ferroelectric o-phase (Pca21) Hf0.5Zr0.5O2 (001) layer between two grounded Mo (110) contacts, 8 cation planes thick, ordered alloy, bcc Mo strained to fit the film, abrupt single-domain model, polarization counted from cubic fluorite, with 1 O removed for each outermost cation at its top interface, polarized away from the top interface, planes counted from the interface that the polarization points away from
functional: r2SCAN+rVV10
remark: not checked against measurements
out-of-plane polar cation–anion displacement δz in cation plane 2: 0.29 angstrom
out-of-plane polar cation–anion displacement δz in cation plane 3: 0.30 angstrom
out-of-plane polar cation–anion displacement δz in cation plane 4: 0.30 angstrom
out-of-plane polar cation–anion displacement δz in cation plane 5: 0.30 angstrom
out-of-plane polar cation–anion displacement δz in cation plane 6: 0.30 angstrom
out-of-plane polar cation–anion displacement δz in cation plane 7: 0.30 angstrom